r²SCAN shifted to the HSE06 gap+SOC run on CsRb3Mg2Pb2 (Pm) finished: 589 nm refractive index along an indicatrix axis inclined at 52° to a = 2.71, refractive index along the b axis at 589 nm = 2.98, n (λ = 589 nm, E at 37° to c) = 2.15
r²SCAN run on Rh3PtSn2 (Pmc2_1) finished: imaginary part of the interband dielectric function at 0.5 eV = 67, imaginary part of the interband dielectric function at 0.75 eV = 47, imaginary part of the interband dielectric function at 1 eV = 36, imaginary part of the interband dielectric function at 1.25 eV = 43, imaginary part of the interband dielectric function at 1.5 eV = 31, imaginary part of the interband dielectric function at 2 eV = 20
r²SCAN+rVV10 run on C18H10Cl2N4O4 (P-1) finished: energy above hull (E_hull) = 360 meV per atom, E_coh per atom = 5.26 eV atom⁻¹, crystal density = 1.77 g/cm^3
r²SCAN run on BaEuAu2 (Pmn2_1) finished: net spin moment = 0.00 μB per atom
r²SCAN run on Ti4Ir5In (P4/mmm) finished: density of states at the Fermi level with spin-orbit coupling = 1.01 per eV per atom
r²SCAN run on LaIrGe2 (Immm) finished: 4s-projected electron count per Ge site in the occupied bands = 1.4, occupied Ge 4s band center relative to the Fermi level = -8.63 eV, 4p-projected electron count per Ge site in the occupied bands = 2.7, occupied Ge 4p band center relative to the Fermi level = -3.04 eV
r²SCAN run on Ba2Ag5Al4Ge (Amm2) finished: wavelength of the dip in R(λ) = 570 nm, reflectance R(λ_dip) = 52 %
r²SCAN run on MoPt14Cu (P4/mmm) finished: cell volume per atom = 15.1 Å3/atom
r²SCAN run on CeV2O6(IO3) (Pbcm) finished: 5p-projected electron count per I site in the occupied bands = 2.0, I 5p-band center vs. VBM (occupied states) = -7.50 eV, 2p-projected electron count per O site in the occupied bands = 4.7, O 2p-band center vs. VBM (occupied states) = -4.74 eV
r²SCAN run on ZrNi6Zn5 (P2/m) finished: spectral width of the indefinite-permittivity range = 0.00 eV, mean ε2 over 800–2500 nm (interband only, no Drude term) = 38
r²SCAN+U run on columbite-type NiV2O6 finished: me*[001] = 3.2 m0, me*[100] = 3.7 m0, conduction-band effective mass along b = 4.5 m0
r²SCAN run on YMgCu2 (P6_3/mmc) (remark: metallic, and in good metals electrons carry most of the heat) finished: carrier thermal conductivity at 300 K according to the Wiedemann–Franz law = 29 W m⁻¹ K⁻¹, Pugh ratio (K/G) = 2.67, longitudinal sound velocity vL = 4.60 km s⁻¹, sound velocity vT (shear mode) = 2.30 km s⁻¹, average sound velocity = 2.58 km s⁻¹, θ_Debye = 290 K, minimum lattice thermal conductivity κ_min = 0.73 W m⁻¹ K⁻¹